{"formula": "orthorhombic MgSiN2", "sg": "Pna21", "xc": "MACE-MPA-0 (machine-learned potential)", "formation energy per atom [eV atom⁻¹]": -1.24}
{"formula": "CaHgI2", "sg": "R-3m, No. 166", "case": "under biaxial strain of +3% in the (11-20) plane", "xc": "rev-vdW-DF2", "energy relative to the unstrained structure [meV/atom]": 4.386, "mean in-plane stress σ_∥ (positive = tensile) [GPa]": 0.524}
{"formula": "WPt2In", "sg": "P4/mmm, No. 123", "xc": "HSE06", "c33 [GPa]": 300.2, "c44 [GPa]": 40.98, "Poisson's ratio (Voigt–Reuss–Hill average)": 0.378, "polycrystalline longitudinal sound velocity [km s⁻¹]": 4.077, "S-wave velocity of the polycrystalline material [km s⁻¹]": 1.805, "θ_D from the mean sound velocity [K]": 239.2}
{"formula": "ordered Ga0.25Al0.75N", "sg": "Amm2, No. 38", "case": "uniaxially strained by +1% along [100]", "xc": "r²SCAN-L", "energy relative to the unstrained structure [meV/atom]": 1.039, "axial stress under uniaxial loading (tensile positive) [GPa]": 3.135}
{"formula": "B2 IrAl", "sg": "Pm-3m, No. 221", "xc": "WC", "average DOS within approximately ±0.2 eV of the Fermi level [states/eV per atom]": 0.274, "Fermi velocity averaged over the Fermi surface [10⁵ m/s]": 3.653}
{"formula": "Sr2Li2MgO2Se2", "sg": "I4/mmm, No. 139", "xc": "AK13", "average electron effective mass [m₀]": 0.61}
{"formula": "γ-Ge3N4", "sg": "Fd-3m", "case": "-2% uniaxial strain along [001]", "xc": "PET-OMAD-S (machine-learned potential)", "lowest ω_opt(Γ) (< 0 if imaginary) [1/cm]": 139.1}
{"formula": "MgLa", "sg": "P4/nmm, No. 129", "xc": "PBEsol", "remark": "doubtful", "Fermi velocity averaged over the Fermi surface [10⁵ m/s]": 3.668}